DFT results

We ran r2SCAN on MgY7 [Fm-3m] and found that its enthalpy of formation is 0.07 eV/atom.